Relaxed structures from a DFT study of interstitial O near the interface of orthorhombic Hf0.5Zr0.5O2(100) on amorphous SiO2

They can include metastable forms and reference structures, such as a clean host or a free molecule. Learned potentials proposed many of the starting structures, and made any amorphous part.

A periodic cell (Hf25O175Si37Zr25, charge +2), relaxed in r2SCAN:
262
Lattice="11.3069 0 0 0.0483 11.343 0 0 0 25.8547" pbc="T T T"
O 9.694 7.984 0.005
O 11.191 10.275 0.036
O 2.868 5.998 0.136
O 6.728 1.07 0.163
O 4.932 7.66 0.236
O 7.26 8.838 0.246
O 9.3 1.891 0.292
O 0.343 6.778 0.328
O 2.461 10.936 0.342
O 4.868 4.133 0.4
Zr 2.4 1.845 0.983
Zr 9.104 4.112 0.957
Hf 1.085 4.98 1
Hf 3.587 9.354 1.13
Zr 11.305 8.613 1.193
Zr 4.651 5.857 1.303
Zr 6.84 10.696 1.265
Hf 10.458 0.613 1.434
Hf 5.902 2.778 1.355
Hf 8.226 7.397 1.398
O 8.8 10.737 1.733
O 4.242 1.592 1.778
O 10.915 3.677 1.835
O 6.601 6.19 1.851
O 1.879 8.445 1.863
O 7.681 3.313 2.433
O 5.321 10.079 2.403
O 0.937 1.081 2.468
O 2.018 3.399 2.454
O 3.174 5.576 2.629
O 8.896 5.603 2.581
O 9.914 7.923 2.552
O 6.474 1.023 2.744
O 4.168 7.902 2.668
O 11.039 10.232 2.682
O 0.694 6.119 2.929
O 5.28 4.039 2.994
O 7.487 8.67 2.961
O 3.011 10.7 2.99
O 9.786 1.61 3.115
Zr 4.606 0.509 3.63
Zr 0.25 2.844 3.638
Zr 2.429 7.318 3.631
Zr 7.064 5.106 3.654
Zr 9.272 9.694 3.721
Hf 7.947 1.806 4.025
Hf 3.426 4.073 4.012
Hf 10.3 6.301 4.016
Hf 5.661 8.58 3.968
Hf 1.255 10.881 3.983
O 3.49 1.98 4.45
O 10.331 4.236 4.519
O 5.824 6.523 4.461
O 1.243 8.79 4.479
O 8.085 11.092 4.522
O 0.507 1.276 5.05
O 5.065 10.329 5.029
O 7.294 3.548 5.064
O 2.756 5.802 5.109
O 9.572 8.088 5.054
O 1.679 3.546 5.239
O 8.472 5.823 5.217
O 6.176 1.286 5.335
O 3.941 8.071 5.256
O 10.717 10.383 5.268
O 4.684 4.241 5.708
O 0.19 6.516 5.71
O 6.964 8.804 5.674
O 2.483 11.076 5.698
O 9.168 2.005 5.764
Zr 2.309 1.796 6.299
Zr 9.111 4.074 6.304
Zr 4.576 6.335 6.281
Zr 0.082 8.627 6.268
Zr 6.855 10.882 6.294
Hf 10.373 0.63 6.624
Hf 8.126 7.416 6.585
Hf 3.654 9.671 6.608
Hf 5.854 2.873 6.662
Hf 1.362 5.124 6.66
O 6.435 6.224 7.099
O 1.935 8.537 7.112
O 4.143 1.73 7.181
O 10.948 3.967 7.178
O 8.686 10.833 7.179
O 0.831 1.128 7.637
O 9.896 7.952 7.641
O 7.625 3.424 7.728
O 3.145 5.647 7.686
O 5.409 10.221 7.664
O 8.784 5.683 7.841
O 11.06 10.21 7.82
O 1.986 3.39 7.947
O 4.285 7.968 7.856
O 6.527 1.147 7.996
O 0.752 6.263 8.343
O 7.52 8.559 8.323
O 3.064 10.809 8.348
O 9.76 1.753 8.445
O 5.241 3.954 8.417
Zr 6.942 5.219 8.909
Zr 2.51 7.424 8.872
Zr 9.245 9.72 8.863
Zr 4.731 0.63 8.975
Zr 0.174 2.882 8.978
Hf 10.213 6.412 9.178
Hf 1.233 10.85 9.167
Hf 7.907 1.952 9.349
Hf 3.43 4.028 9.344
Hf 5.703 8.696 9.274
O 5.697 6.605 9.677
O 1.233 8.782 9.65
O 10.308 4.363 9.842
O 3.517 1.97 9.949
O 8.341 11.299 10.008
O 0.588 1.208 10.191
O 9.606 8.149 10.232
O 2.728 5.818 10.254
O 5.139 10.438 10.277
O 10.724 10.357 10.34
O 7.279 3.709 10.423
O 8.403 5.987 10.402
O 3.89 8.186 10.532
O 6.176 1.44 10.654
O 1.6 3.542 10.651
O 7.026 8.961 10.931
O 11.331 6.572 11.015
O 4.646 4.285 11.066
O 2.369 10.869 11.065
O 9.14 2.233 11.166
Zr 4.471 6.39 11.449
Zr 0.148 8.667 11.435
Zr 2.197 1.577 11.55
Zr 9.006 4.31 11.514
Hf 9.871 0.403 11.562
Zr 6.719 10.964 11.694
Hf 1.253 5.28 11.835
Hf 8.248 7.581 11.822
Hf 5.884 3.042 12.166
O 6.402 6.417 12.156
Hf 3.424 9.52 12.237
O 1.847 8.294 12.296
O 10.849 4.03 12.529
O 8.457 11.055 12.609
O 0.116 1.603 12.705
O 2.996 5.866 12.832
O 3.711 1.216 12.851
O 9.888 8.249 12.89
O 10.908 10.396 12.903
O 8.793 5.862 13.004
O 5.169 10.449 13.103
O 6.227 1.29 13.216
O 7.45 3.872 13.229
O 4.631 7.795 13.159
O 1.162 0.762 13.292
O 1.897 3.346 13.302
Si 0.286 3.063 13.549
O 7.292 8.363 13.506
O 4.585 3.55 13.648
Si 6.116 7.294 13.565
Si 4.876 0.579 13.805
O 0.787 5.868 13.772
Si 10.314 9.347 14.033
O 2.735 9.957 14.101
Si 7.824 5.206 14.164
Si 2.262 6.182 14.322
Si 3.193 3.585 14.428
O 6.514 6.104 14.627
O 0.341 8.837 14.759
O 11.065 2.779 14.98
O 2.541 7.527 15.136
Si 1.914 9.024 15.128
O 2.877 4.964 15.197
O 9.208 9.644 15.161
O 4.755 0.721 15.419
O 2.864 2.401 15.481
O 8.711 5.008 15.488
O 0.343 0.323 16.013
Si 11.058 1.791 16.273
Si 4.095 1.877 16.392
O 9.562 7.374 16.419
O 9.495 1.616 16.631
O 5.04 3.203 16.553
O 1.845 9.613 16.646
Si 9.423 5.793 16.735
Si 9.25 8.956 16.656
O 10.804 5.013 17.068
Si 0.595 10.51 17.156
O 7.481 3.132 17.327
O 0.543 2.624 17.402
O 10.515 9.671 17.398
O 7.834 9.149 17.459
Si 6.021 3.634 17.771
O 3.659 1.432 17.888
Si 8.667 2.216 17.884
O 8.622 5.633 18.108
Si 11.072 3.829 18.162
O 6.081 5.21 18.166
O 0.951 11.301 18.52
O 8.021 0.988 18.696
O 9.706 3.137 18.736
Si 7.102 8.942 18.926
Si 7.332 5.847 19.023
O 5.542 2.79 19.062
O 5.483 9.104 19.186
Si 4.237 1.884 19.358
O 0.675 4.357 19.353
O 7.318 7.411 19.356
O 1.275 6.946 19.689
O 7.821 9.99 19.925
Si 8.455 0.106 19.975
Si 0.327 10.976 19.976
O 10.089 11.335 20.004
O 4.692 0.566 20.149
O 0.512 9.397 20.146
O 3.274 2.695 20.402
O 7.474 5.061 20.422
Si 1.17 5.478 20.366
O 3.078 8.785 20.397
Si 1.551 8.271 20.584
Si 4.688 8.833 20.597
O 2.639 5.153 20.927
O 0.995 0.472 21.142
O 5.081 4.378 21.231
O 8.023 0.907 21.285
O 5.176 7.47 21.337
Si 3.562 3.946 21.427
O 0.173 5.548 21.648
Si 4.694 0.19 21.727
Si 6.592 4.629 21.7
O 5.062 9.961 21.707
O 1.123 7.945 22.123
O 7.231 3.278 22.289
O 3.275 0.457 22.408
Si 7.254 1.68 22.435
Si 1.696 0.662 22.563
O 5.762 1.076 22.554
O 6.511 5.799 22.827
Si 0.457 6.63 22.817
Si 5.472 7.04 22.868
O 3.342 3.716 23.03
O 1.389 2.127 23.194
O 4.09 6.689 23.635
O 10.408 6.783 23.68
O 6.155 8.237 23.745
O 1.231 10.918 23.668
O 8.1 1.405 23.796
O 1.603 6.176 23.854
Si 2.498 2.884 24.128
Si 2.821 6.918 24.624
O 3.353 1.807 24.987
O 2.628 8.433 25.189
Si 7.923 1.91 25.286
Si 10.196 6.44 25.256
Si 5.869 8.68 25.251
Si 1.133 11.106 25.251
O 1.856 3.595 25.503
O 10.695 4.798 25.539
O 5.196 10.106 25.647
O 7.425 3.411 25.656
O 0.596 1.233 25.788
O 8.653 5.895 25.814

A periodic cell (Hf25O175Si37Zr25, charge +2), relaxed in r2SCAN:
262
Lattice="11.3069 0 0 0.0483 11.343 0 0 0 25.8547" pbc="T T T"
O 11.179 10.287 0.049
O 6.729 1.076 0.148
O 2.863 6.026 0.108
O 9.305 1.864 0.25
O 4.941 7.676 0.211
O 0.347 6.785 0.282
O 7.266 8.845 0.262
O 4.875 4.111 0.392
O 2.447 10.935 0.358
Zr 2.439 1.848 0.929
Zr 9.125 4.111 0.911
Hf 1.099 4.985 0.918
Hf 3.559 9.309 1.026
Zr 4.643 5.855 1.236
Zr 11.302 8.604 1.168
Hf 5.926 2.778 1.337
Zr 6.842 10.706 1.253
Hf 10.471 0.615 1.424
Hf 8.238 7.396 1.383
O 8.805 10.736 1.747
O 4.268 1.593 1.775
O 10.93 3.685 1.811
O 6.594 6.192 1.836
O 1.872 8.451 1.871
O 7.706 3.322 2.411
O 2.047 3.41 2.442
O 5.35 10.094 2.411
O 0.951 1.089 2.459
O 9.927 7.927 2.547
O 3.227 5.59 2.625
O 8.909 5.608 2.571
O 4.181 7.929 2.646
O 6.508 1.029 2.736
O 11.054 10.234 2.686
O 0.719 6.131 2.916
O 5.311 4.013 3.006
O 7.507 8.652 2.982
O 3.034 10.728 3.024
O 9.802 1.624 3.105
Zr 4.62 0.513 3.599
Zr 0.286 2.853 3.589
Zr 7.072 5.116 3.614
Zr 2.443 7.333 3.586
Zr 9.283 9.699 3.698
Hf 5.666 8.595 3.944
Hf 7.968 1.823 3.996
Hf 3.451 4.082 3.983
Hf 10.324 6.304 3.985
Hf 1.278 10.888 3.963
O 3.519 1.988 4.462
O 10.361 4.246 4.509
O 5.84 6.534 4.46
O 1.273 8.797 4.5
O 8.113 11.106 4.529
O 0.536 1.286 5.033
O 5.094 10.345 5.048
O 7.327 3.563 5.052
O 2.784 5.814 5.097
O 9.601 8.095 5.052
O 1.702 3.558 5.224
O 8.493 5.835 5.209
O 6.199 1.306 5.327
O 3.96 8.089 5.26
O 10.731 10.388 5.271
O 4.709 4.253 5.708
O 0.211 6.526 5.707
O 6.985 8.816 5.69
O 2.502 11.081 5.718
O 9.194 2.02 5.758
Zr 4.615 6.344 6.247
Zr 0.104 8.635 6.242
Zr 2.344 1.805 6.26
Zr 9.147 4.09 6.267
Zr 6.885 10.9 6.261
Hf 10.404 0.643 6.585
Hf 5.902 2.897 6.633
Hf 1.395 5.135 6.617
Hf 8.165 7.424 6.56
Hf 3.693 9.685 6.601
O 6.474 6.234 7.099
O 4.178 1.752 7.21
O 10.984 3.979 7.169
O 1.948 8.594 7.157
O 8.709 10.847 7.181
O 0.86 1.134 7.599
O 7.667 3.446 7.715
O 3.172 5.662 7.669
O 9.923 7.968 7.654
O 5.46 10.24 7.713
O 8.84 5.698 7.846
O 11.071 10.214 7.831
O 2.034 3.396 7.929
O 4.316 7.986 7.859
O 6.571 1.17 7.967
O 0.785 6.289 8.329
O 7.562 8.552 8.343
O 9.808 1.765 8.433
O 5.291 3.981 8.41
O 3.118 10.842 8.363
Zr 2.524 7.426 8.837
Zr 4.787 0.665 8.931
Zr 0.216 2.909 8.934
Zr 6.996 5.237 8.886
Zr 9.248 9.756 8.852
Hf 1.264 10.862 9.1
Hf 10.256 6.453 9.178
Hf 7.971 1.948 9.318
Hf 3.473 4.059 9.303
Hf 5.761 8.698 9.258
O 5.744 6.642 9.67
O 1.306 8.8 9.75
O 10.421 4.425 9.873
O 3.604 1.992 9.996
O 8.312 11.281 9.983
O 0.67 1.232 10.112
O 2.781 5.823 10.227
O 9.667 8.195 10.275
O 7.351 3.716 10.396
O 8.474 6.004 10.406
O 10.749 10.417 10.361
O 5.072 10.455 10.383
O 3.905 8.201 10.521
O 6.24 1.448 10.612
O 1.66 3.537 10.608
O 7.048 8.983 10.948
O 4.717 4.318 11.041
O 0.176 6.68 11.03
O 2.324 10.895 11.02
O 9.205 2.224 11.137
Zr 4.518 6.39 11.434
Zr 0.108 8.769 11.424
Zr 2.233 1.588 11.487
Zr 9.071 4.299 11.508
Hf 10.067 0.472 11.666
Zr 6.881 10.999 11.682
Hf 1.249 5.237 11.797
Hf 8.277 7.569 11.851
Hf 3.738 9.726 11.911
Hf 5.957 3.046 12.07
O 6.449 6.394 12.136
O 10.91 3.979 12.5
O 0.332 1.47 12.613
O 2.018 8.583 12.556
O 8.564 11.15 12.631
O 2.992 5.872 12.77
O 3.525 0.798 12.92
O 9.956 8.178 12.913
O 8.819 5.815 13.009
O 11.024 10.316 12.962
O 6.151 1.268 13.122
O 4.672 7.773 13.128
O 5.287 10.357 13.144
O 1.949 3.253 13.243
O 7.475 3.822 13.207
Si 0.33 2.868 13.406
O 4.546 3.337 13.522
O 7.345 8.296 13.532
Si 6.147 7.258 13.558
O 2.354 9.588 13.595
O 0.812 5.851 13.74
Si 4.88 0.5 13.791
Si 10.329 9.298 14.053
Si 7.83 5.154 14.153
Si 2.294 6.082 14.28
Si 3.207 3.463 14.374
O 6.498 6.029 14.595
O 11.097 2.679 14.854
O 0.278 8.765 14.954
O 2.953 4.87 15.119
O 2.552 7.424 15.135
Si 1.866 8.862 15.06
O 9.167 9.627 15.114
O 4.777 0.634 15.406
O 2.887 2.309 15.456
O 8.68 4.944 15.499
O 0.311 0.277 16.051
O 2.467 9.954 16.124
Si 11.091 1.807 16.212
Si 4.107 1.784 16.39
O 9.408 7.358 16.404
O 5.095 3.077 16.541
O 9.531 1.676 16.573
Si 9.054 8.935 16.603
Si 9.376 5.769 16.731
O 10.804 5.065 17.034
O 1.566 9.559 17.239
O 0.607 2.704 17.269
O 7.603 9.13 17.332
Si 0.248 10.608 17.329
O 7.509 2.989 17.452
O 10.225 9.693 17.451
Si 6.038 3.512 17.795
O 3.623 1.374 17.884
Si 8.788 2.159 17.923
Si 11.136 3.866 18.099
O 6.073 5.095 18.142
O 8.611 5.556 18.115
O 0.24 0.246 18.614
O 8.372 0.836 18.722
O 9.816 3.131 18.72
Si 6.954 8.896 18.837
Si 7.296 5.786 18.994
O 5.517 2.69 19.078
O 7.214 7.363 19.215
O 5.36 9.065 19.171
O 0.744 4.401 19.283
Si 4.182 1.833 19.371
O 1.299 6.973 19.665
O 7.704 9.911 19.835
O 0.67 9.497 19.913
Si 0.142 10.995 20.122
Si 8.448 11.312 20.077
O 4.604 0.515 20.169
Si 1.188 5.504 20.344
O 3.241 2.691 20.393
O 7.457 5.072 20.426
O 3.076 8.757 20.538
Si 1.528 8.311 20.552
Si 4.682 8.819 20.647
O 9.928 10.989 20.59
O 2.643 5.162 20.927
O 0.928 0.522 21.164
O 7.724 0.871 21.2
O 5.072 4.371 21.185
O 5.23 7.463 21.347
Si 3.554 3.943 21.418
O 0.174 5.582 21.61
Si 6.568 4.624 21.697
O 5.107 9.959 21.728
Si 4.637 0.166 21.756
O 0.901 8.058 22.032
O 7.195 3.265 22.278
O 3.198 0.358 22.401
Si 7.135 1.671 22.435
Si 1.646 0.675 22.585
O 5.624 1.125 22.608
O 6.492 5.766 22.846
Si 0.398 6.693 22.774
Si 5.483 7.034 22.888
O 3.368 3.709 23.02
O 1.391 2.157 23.178
O 4.095 6.718 23.642
O 10.361 6.773 23.659
O 6.205 8.223 23.747
O 1.157 10.936 23.677
O 8.047 1.373 23.751
O 1.598 6.316 23.778
Si 2.524 2.875 24.123
Si 2.813 6.983 24.622
O 3.331 1.757 24.957
Si 7.926 1.897 25.248
Si 10.187 6.447 25.246
O 2.655 8.507 25.153
Si 5.895 8.692 25.239
Si 1.126 11.114 25.261
O 1.885 3.599 25.485
O 10.694 4.8 25.503
O 7.446 3.404 25.619
O 5.222 10.12 25.625
O 0.596 1.243 25.793
O 8.644 5.898 25.807
O 9.685 7.992 25.85

A periodic cell (Hf25O175Si37Zr25, charge +2), relaxed in r2SCAN:
262
Lattice="11.3069 0 0 0.0483 11.343 0 0 0 25.8547" pbc="T T T"
O 9.684 7.987 -0.002
O 11.188 10.276 0.035
O 6.738 1.055 0.156
O 2.871 6.01 0.166
O 4.942 7.648 0.2
O 7.262 8.828 0.24
O 9.311 1.865 0.271
O 0.333 6.767 0.319
O 4.874 4.092 0.405
O 2.455 10.915 0.379
Zr 2.442 1.835 0.94
Zr 9.125 4.102 0.923
Hf 1.092 4.963 0.929
Hf 3.557 9.278 1.026
Zr 11.303 8.601 1.169
Zr 4.655 5.835 1.262
Zr 6.844 10.681 1.258
Hf 10.476 0.604 1.426
Hf 5.927 2.761 1.35
Hf 8.238 7.389 1.382
O 8.81 10.723 1.74
O 4.269 1.575 1.781
O 10.93 3.663 1.818
O 6.604 6.181 1.844
O 1.867 8.436 1.88
O 7.71 3.304 2.424
O 2.05 3.397 2.448
O 5.341 10.079 2.41
O 0.954 1.075 2.465
O 9.928 7.913 2.546
O 8.915 5.593 2.567
O 4.183 7.909 2.631
O 6.509 1.007 2.747
O 3.248 5.574 2.659
O 11.053 10.224 2.685
O 0.728 6.101 2.926
O 5.316 3.994 3.013
O 7.503 8.659 2.963
O 3.031 10.71 3.045
O 9.805 1.601 3.113
Zr 4.617 0.493 3.605
Zr 0.286 2.834 3.599
Zr 7.081 5.095 3.62
Zr 2.444 7.318 3.589
Zr 9.285 9.685 3.698
Hf 5.662 8.583 3.936
Hf 7.97 1.801 4.006
Hf 3.453 4.06 3.996
Hf 10.328 6.288 3.982
Hf 1.272 10.872 3.971
O 3.522 1.965 4.476
O 10.355 4.225 4.508
O 5.84 6.52 4.452
O 1.255 8.777 4.487
O 8.117 11.086 4.538
O 0.531 1.269 5.044
O 9.598 8.078 5.04
O 5.091 10.329 5.048
O 7.322 3.542 5.058
O 2.781 5.797 5.11
O 1.702 3.537 5.228
O 8.491 5.817 5.195
O 3.956 8.077 5.233
O 10.729 10.37 5.284
O 6.209 1.279 5.35
O 4.708 4.23 5.715
O 0.204 6.504 5.707
O 6.982 8.8 5.674
O 2.487 11.061 5.732
O 9.191 1.999 5.764
Zr 4.618 6.332 6.232
Zr 0.104 8.613 6.243
Zr 2.338 1.784 6.272
Zr 9.138 4.07 6.26
Zr 6.893 10.872 6.275
Hf 8.164 7.412 6.548
Hf 10.392 0.621 6.603
Hf 5.884 2.865 6.647
Hf 1.397 5.116 6.615
Hf 3.688 9.668 6.588
O 6.472 6.211 7.083
O 1.967 8.537 7.104
O 4.165 1.718 7.223
O 10.98 3.964 7.16
O 8.703 10.832 7.206
O 0.854 1.116 7.618
O 9.925 7.946 7.625
O 7.653 3.421 7.716
O 3.186 5.634 7.673
O 5.447 10.225 7.71
O 8.826 5.673 7.817
O 4.338 7.961 7.816
O 2.026 3.381 7.934
O 11.057 10.208 7.86
O 6.548 1.147 8.017
O 0.798 6.256 8.324
O 7.567 8.544 8.31
O 9.791 1.76 8.437
O 5.28 3.953 8.422
O 3.102 10.797 8.385
Zr 2.553 7.402 8.799
Zr 0.197 2.899 8.927
Zr 6.987 5.218 8.87
Zr 9.256 9.725 8.895
Zr 4.763 0.622 8.974
Hf 10.252 6.411 9.128
Hf 1.242 10.852 9.128
Hf 5.758 8.704 9.232
Hf 7.947 1.96 9.328
Hf 3.463 4.038 9.303
O 5.751 6.624 9.648
O 1.293 8.774 9.621
O 10.348 4.373 9.827
O 3.573 1.976 9.997
O 8.395 11.321 10.028
O 0.613 1.222 10.135
O 2.781 5.816 10.241
O 9.69 8.133 10.202
O 7.325 3.721 10.416
O 8.451 6.002 10.377
O 3.952 8.182 10.444
O 5.097 10.422 10.396
O 10.799 10.342 10.461
O 1.638 3.542 10.626
O 6.255 1.422 10.675
O 7.129 9.035 10.858
O 0.093 6.553 11.005
O 9.183 2.264 11.137
O 4.715 4.302 11.053
O 2.325 10.894 11.078
Zr 4.534 6.378 11.405
Zr 0.297 8.596 11.393
Zr 2.208 1.603 11.507
Zr 9.071 4.342 11.495
Hf 10.042 0.529 11.565
Zr 6.873 10.979 11.737
Hf 1.314 5.252 11.836
Hf 8.301 7.618 11.758
Hf 3.606 9.552 11.947
Hf 5.954 3.06 12.123
O 6.466 6.483 12.105
O 2.024 8.337 12.231
O 10.893 4.052 12.54
O 0.257 1.529 12.614
O 8.656 11.108 12.631
O 3.095 5.836 12.813
O 9.929 8.428 12.797
O 3.505 1.055 12.966
O 8.846 5.932 12.993
O 4.672 7.842 13.08
O 5.13 10.423 13.133
O 6.162 1.273 13.182
O 7.478 3.928 13.204
O 11.319 10.305 13.17
O 1.911 3.336 13.272
Si 0.294 2.917 13.434
O 7.333 8.454 13.424
Si 6.17 7.378 13.5
O 4.57 3.438 13.587
O 0.881 5.976 13.733
Si 4.82 0.567 13.797
O 1.244 10.899 13.889
Si 7.85 5.271 14.132
Si 10.322 9.234 14.128
O 2.266 9.968 14.118
Si 2.368 6.182 14.278
Si 3.194 3.55 14.395
O 6.543 6.186 14.571
O 11.082 2.698 14.893
O 0.215 8.509 14.915
O 2.659 7.552 15.119
O 2.94 4.954 15.162
O 9.206 9.643 15.191
Si 1.729 8.832 15.317
O 4.725 0.705 15.419
O 2.84 2.394 15.474
O 8.694 5.042 15.478
O 0.283 0.318 16.107
Si 11.021 1.818 16.248
Si 4.073 1.872 16.39
O 5.013 3.201 16.539
O 9.47 7.392 16.474
O 9.452 1.673 16.579
Si 9.162 8.97 16.707
O 1.707 9.549 16.748
Si 9.372 5.8 16.758
O 10.769 5.046 17.079
O 7.45 3.149 17.319
Si 0.49 10.529 17.264
O 0.512 2.665 17.359
O 7.728 9.186 17.446
O 10.412 9.69 17.469
Si 5.988 3.639 17.764
O 3.638 1.42 17.883
Si 8.638 2.228 17.862
O 8.573 5.604 18.122
Si 11.042 3.846 18.159
O 6.034 5.213 18.166
O 8.019 0.97 18.647
O 0.886 11.315 18.601
O 9.684 3.132 18.723
Si 7.014 8.95 18.926
O 5.522 2.78 19.045
Si 7.282 5.847 19.032
O 5.401 9.085 19.181
O 7.278 7.42 19.325
Si 4.222 1.873 19.356
O 0.644 4.359 19.354
O 1.24 6.937 19.705
O 7.728 10.007 19.914
Si 8.386 0.111 19.965
O 4.703 0.562 20.139
Si 0.254 10.962 20.056
O 10.011 11.289 20.051
O 0.46 9.382 20.174
O 3.256 2.684 20.389
O 7.441 5.074 20.43
Si 1.145 5.465 20.385
O 3.025 8.789 20.407
Si 1.508 8.259 20.613
Si 4.632 8.824 20.613
O 2.618 5.133 20.925
O 0.899 0.48 21.2
O 7.935 0.953 21.237
O 5.06 4.375 21.199
O 5.131 7.461 21.336
Si 3.547 3.93 21.427
Si 4.667 0.186 21.721
Si 6.556 4.633 21.708
O 0.163 5.528 21.672
O 5.03 9.956 21.704
O 1.097 7.929 22.146
O 3.23 0.456 22.344
O 7.188 3.285 22.306
Si 7.207 1.687 22.439
Si 1.667 0.678 22.587
O 5.721 1.07 22.569
O 6.472 5.798 22.83
Si 0.445 6.609 22.847
Si 5.433 7.04 22.875
O 3.364 3.688 23.026
O 1.376 2.151 23.186
O 4.064 6.687 23.646
O 10.387 6.773 23.684
O 6.15 8.242 23.719
O 1.24 10.918 23.685
O 8.085 1.39 23.773
O 1.593 6.169 23.885
Si 2.516 2.86 24.132
Si 2.806 6.933 24.66
O 3.322 1.735 24.956
O 2.631 8.465 25.162
Si 5.882 8.679 25.23
Si 7.933 1.89 25.272
Si 10.186 6.437 25.265
Si 1.148 11.099 25.267
O 1.889 3.583 25.498
O 10.689 4.785 25.512
O 7.442 3.393 25.639
O 5.21 10.102 25.632
O 0.606 1.226 25.794
O 8.642 5.889 25.81
